Computed values

- trilayer of hcp Ru(0001), an N-terminated B1 TiN(111) film 3 atomic planes thick, and hcp Ru(0001), listed bottom to top, stack listed bottom to top, 9:7:9 surface unit cells, maximum strain 1.6%, twist between close-packed rows of successive crystals 19° then 19°: LAK + Landauer transport (remark: the same calculation in r2SCAN missed its lab check on sharp joins of pure metals; an idealized interface) resistance–area product (RA) 3.44 fΩ m², average electron reflection coefficient 85.5 %, Landauer conductance divided by cross-sectional area 0.2484 ×10¹⁵ S/m²